Calculated properties

Formula  Symmetry  measured  Functional  Result
tetragonal K₂PdBr₄  P4/mmm, No. 123  density 3.559 g/cm³  DFT (PBE)  theoretical density 3.32 g/cm3; E_hull (compound itself excluded from the hull) -32 meV per atom; cohesive energy 2.76 eV per atom
trigonal BiOF  P31m, No. 157  BiOF (P4/nmm): band gap 3.4 eV  HSE06 hybrid DFT  calculated smallest valence-to-conduction band separation at the same k-point 2.60 eV
monoclinic NaTl₂VCl₆  C2/m, No. 12  -  r²SCAN+U  theoretical density 4.03 g/cm3; E_hull (compound itself excluded from the hull) -8 meV per atom
LiAgMnS2  I212121  -  BEEF-vdW  theoretical density 3.91 g/cm3
MnTaO3F  Cc  -  r²SCAN+U  net spin moment 0.00 Bohr magnetons per atom
orthorhombic AlBO₃  Pbca, No. 61  -  r2SCAN meta-GGA  net spin moment 0.00 Bohr magnetons per atom
tetragonal TiVSb  I4/mmm, No. 139  -  DFT (PBE)  G 41 GPa; elastic modulus (E) 111 GPa
tetragonal GdCoIn₅  P4/mmm, No. 123  -  r2SCAN meta-GGA  G 41.1 GPa; elastic modulus (E) 104 GPa